Calculated properties

When an In atom occupying a Zn lattice site next to a vacant Zn site in wurtzite zinc oxide (charge +1, spin 1, about Cs symmetry, nucleus: Zn with 4 O at 1.94 to 2.00 Å, 2.0 Å from the atom with the most spin, mean of 2 alike, the higher in isotropic coupling's size of 2 such) is calculated with HSE06, the ⁶⁷Zn quadrupolar coupling constant CQ is 17.3 MHz, the nuclear quadrupole coupling asymmetry η is 0.29, the atomic spin population (Voronoi partitioning) is 0.006 electrons, the site-projected net spin of s character (PAW sphere) is -0.005 electrons, the p-projected spin magnetization within the atom's PAW sphere is -0.006 electrons and the Nd↑ − Nd↓ in the atom's PAW sphere is 0.017 electrons.